First-principles data

formula & system & functional & remark & IR band intensity per simulation cell (electric field along the surface normal) [km/mol] \\
\hline
amorphous InGaZnO4 with 6.9 OH/nm² & band of the O-H stretch of hydrogen-bonded OH bonded to Si (one mode per cell) at the reacting site after the step O-SiH2(NEt2)* + H2O → O-SiH2(OH)* + HNEt2 (earlier: SiH2(NEt2)2 binds at O-H and loses NEt2 as HNEt2), 1.2 nm² surface cell & r²SCAN+rVV10 & not checked against measurements; one small patch, and a learned potential made the glass; the product may have lower forms & 17 \\
amorphous SiO2 with 4.1 OH per nm² & band of the Si-O stretch of OH bonded to Si (mixed with the bend of OH bonded to Si; motion of the slab's own bonds; the 2nd highest in wavenumber of 3 such; one mode per cell) at the reacting site after the step O-H* + SiMe3Cl → O-SiMe3* + HCl, 1.5 nm² cell & r²SCAN+rVV10 & not checked against measurements; one small patch, and a learned potential made the glass; the product may have lower forms & 130 \\
β-Si3N4(0001) with 6.0 NH2 and 6.0 NH per nm² & band of the N-H stretch of hydrogen-bonded NH bonded to two Si (the lower in wavenumber of 2 such; one mode per cell) at the reacting site after the step N-H* + SiCl4 → N-SiCl3* + HCl, 1.5 nm² cell & DFT-PBEsol & not checked against measurements; the product may have lower forms & 190 \\
bare ruthenium (0001) substrate & band of the scissor of CH2 bonded to N and Ru (mixed with the umbrella of CH3 bonded to N; one mode per cell) at the reacting site after the step NMe2* → MeN=CH2* + H* (earlier: NMe2 is adsorbed alone), 1.0 nm² surface cell & r²SCAN+rVV10 & not checked against measurements; the product may have lower forms & 1.8 \\
pristine Si(001)(2×1) & band of the Si-H stretch of SiH bonded to three Si (one mode per cell) at the reacting site after the step GeH3CH3(g) → GeH2CH3* + H* (at the two atoms of one dimer (bare Si and bare Si)), 2.4 nm² surface cell & r²SCAN+rVV10 & not checked against measurements; the product may have lower forms & 12 \\
bare iridium (111) substrate & band of the antisymmetric Ir-O stretch of O bonded to three Ir (2 modes per cell) at the reacting site after the step OH* → O* + H* (earlier: OH is adsorbed alone), 1.0 nm² surface cell & DFT-PBEsol & not checked against measurements; the product may have lower forms & 0.0 \\
4H-SiC(0001) slab with one H adsorbed on every first-layer Si atom & band of the Si-H stretch of SiH bonded to three C (4 modes per cell) at the reacting site after the step Si-H* + Hf(NMe2)4 → Si-Hf(NMe2)3* + HNMe2, 1.0 nm² surface cell & r²SCAN+rVV10 & not checked against measurements; the product may have lower forms & 86 \\
bare Mo(110) & band of the rock of CH3 bonded to three Mo (the higher in wavenumber of 2 such; one mode per cell) at the reacting site after the step OMe* → O* + CH3* (earlier: OMe is adsorbed alone), 1.1 nm² cell & DFT-PBEsol & not checked against measurements; the product may have lower forms & 0.0 \\